Computed values

Formula; Symmetry; Theory; Remark; Result
BaCd4La; F-43m; hybrid DFT (HSE06); -; bulk modulus 39 GPa
ordered SrSe0.5Te0.5; P4/mmm; SG4; -; formation energy -1.80 eV per atom
Cu5InGe; P4/mmm; mBEEF; -; density of states within about 0.2 eV of the Fermi level 0.327 states/eV per atom
Ti4Pt4Pb3Si; Amm2; DFT (PBEsol); without LO-TO splitting; highest zone-center phonon 323 cm⁻¹